Within r2SCAN, Ge2BiSb3Se8 [#21] (remark: doubtful: it includes the strain energy of another functional's geometry) is found to have a formation energy of -0.2 eV/atom. Within PBE, MgCd2Se2Te [#156] is found to have a formation energy of -0.7 eV/atom. Within r2SCAN, TiMoN2 [#187] is found to have a formation energy of -1.1 eV/atom. Within PET-MAD-S 1.6 (machine-learned potential), 2H-WSSe (remark: doubtful: it includes the strain energy of another functional's geometry) is found to have a formation energy of -0.8 eV/atom. MgPbO2 [#99] was studied in LDA (remark: doubtful: it includes the strain energy of another functional's geometry), where its formation energy equals -1.8 eV/atom. Al3Ga3As4P2 [Cm] was studied in PET-OMAD-S+D3(BJ) (machine-learned potential), where its formation energy equals -0.4 eV/atom. GeSiO4 [#44] was studied in MACE-MPA-0+D3(BJ) (machine-learned potential), where its formation energy equals -2.3 eV/atom. La2ZnSiO6 [#123] was studied in PBE (remark: doubtful: it includes the strain energy of another functional's geometry), where its formation energy equals -2.8 eV/atom. BiSe [Fm-3m] was studied in rVV10 (remark: doubtful: it includes the strain energy of another functional's geometry), where its formation energy equals -0.1 eV/atom. Experiment gives BiSe (P-3m1) a formation enthalpy of -46.1 kJ/mol (298.15 K). Within SCAN, Re3B [#63] (remark: doubtful: it includes the strain energy of another functional's geometry) is found to have a formation energy of -0.2 eV/atom. Within PBE+D3(BJ), AlBNAs [P-6m2] is found to have a formation energy of -0.1 eV/atom. MgGa5P4 [#160] was studied in PBE, where its formation energy equals -0.3 eV/atom. SnBeSe2 [#166] was studied in MACE-MPA-0 (machine-learned potential), where its formation energy equals -0.3 eV/atom. InAu2PbSn2 [#160] was studied in LDA, where its formation energy equals -0.1 eV/atom. HfSSe [#8] was studied in PBE (remark: doubtful: it includes the strain energy of another functional's geometry), where its formation energy equals -1.4 eV/atom. Within PBEsol, Sn4C9Si3 [#156] is found to have a formation energy of 0.9 eV/atom. Within LDA, PbSiGe2 [P3m1] (remark: doubtful: it includes the strain energy of another functional's geometry) is found to have a formation energy of 0.3 eV/atom. InGaP2 [P3m1] was studied in PBE, where its formation energy equals -0.3 eV/atom. IrPt [Cmmm] was studied in LDA (remark: doubtful: it includes the strain energy of another functional's geometry), where its formation energy equals 0.3 eV/atom. Within PBEsol, MgCd2O3 [#156] is found to have a formation energy of -1.5 eV/atom. Within PBE, Hf3TiO8 [Amm2] is found to have a formation energy of -3.3 eV/atom. Within PBE+D3(BJ), AsNbS4 [#8] is found to have a formation energy of -0.5 eV/atom. LaZn3Si2 [#191] was studied in PBE, where its formation energy equals -0.2 eV/atom. W7Fe6B8 [#10] was studied in PBE, where its formation energy equals -0.3 eV/atom.